Computed values

CaAl4Ti5N10 (P3m1), spin-orbit: if heavy
functional: linear response in r2SCAN
electron-phonon interaction constant λ: 1.01

cubic Y<sub>6</sub>Al<sub>2</sub>C (Fm-3m), spin-orbit: if heavy
functional: linear response in r2SCAN
electron-phonon interaction constant λ: 0.44

Ti4SiN2 (Cmcm)
functional: linear response in r2SCAN
electron-phonon interaction constant λ: 0.40

L12 VRh<sub>3</sub>, spin-orbit: if heavy
functional: linear response in r2SCAN
electron-phonon interaction constant λ: 0.29

NbGe (Pnma), spin-orbit: if heavy
functional: linear response in r2SCAN
electron-phonon interaction constant λ: 1.20

trigonal La<sub>4</sub>S<sub>2</sub>Br<sub>3</sub> (P-3m1)
functional: linear response in r2SCAN
electron-phonon interaction constant λ: 0.55

orthorhombic Mo<sub>3</sub>Al<sub>2</sub>Ge<sub>4</sub> (C222)
functional: linear response in r2SCAN
electron-phonon interaction constant λ: 0.42

tetragonal ZnTi<sub>4</sub>N<sub>5</sub> (I4/m)
functional: linear response in r2SCAN
electron-phonon interaction constant λ: 0.60

cubic V<sub>6</sub>GeAs (Pm-3), spin-orbit: if heavy
functional: linear response in r2SCAN
electron-phonon interaction constant λ: 0.90

rhombohedral Ti<sub>7</sub>N<sub>6</sub> (R-3), spin-orbit: if heavy
functional: linear response in r2SCAN
electron-phonon interaction constant λ: 0.40

orthorhombic V<sub>4</sub>SiC<sub>2</sub> (Cmcm)
functional: linear response in r2SCAN
electron-phonon interaction constant λ: 0.38

rhombohedral Zr<sub>2</sub>BSe (R-3m), spin-orbit: if heavy
functional: linear response in r2SCAN
electron-phonon interaction constant λ: 0.36

hexagonal CaAl<sub>3</sub> (P6<sub>3</sub>/mmc), spin-orbit: if heavy
functional: linear response in r2SCAN
electron-phonon interaction constant λ: 0.52

cubic Laves phase CuBe<sub>2</sub>, spin-orbit: if heavy
functional: linear response in r2SCAN
electron-phonon interaction constant λ: 0.17

As3Se2 (R-3m)
functional: linear response in r2SCAN
remark: relaxed again to a c axis 11% longer than its try's
electron-phonon interaction constant λ: 0.51

hexagonal Rh<sub>2</sub>B (P6<sub>3</sub>/mmc), spin-orbit: if heavy
functional: linear response in r2SCAN
electron-phonon interaction constant λ: 0.48

monoclinic CaC (C2/c)
functional: linear response in r2SCAN
electron-phonon interaction constant λ: 0.14

orthorhombic Al<sub>3</sub>B<sub>8</sub> (Fmmm), spin-orbit: if heavy
functional: linear response in r2SCAN
electron-phonon interaction constant λ: 0.47

trigonal CaInSi (P3m1), spin-orbit: if heavy
functional: linear response in r2SCAN
electron-phonon interaction constant λ: 1.00

Nb5C4N (P-3m1)
functional: linear response in r2SCAN
electron-phonon interaction constant λ: 0.61

tetragonal Zr<sub>8</sub>N<sub>7</sub> (P4/mmm)
functional: linear response in r2SCAN
electron-phonon interaction constant λ: 0.65

α-ThSi2-type LaSi<sub>2</sub>
functional: linear response in r2SCAN
electron-phonon interaction constant λ: 0.53

TiV2C3 (C2/m), spin-orbit: if heavy
functional: linear response in r2SCAN
electron-phonon interaction constant λ: 0.70

InAs2Se2 (R-3m), spin-orbit: if heavy
functional: linear response in r2SCAN
electron-phonon interaction constant λ: 0.65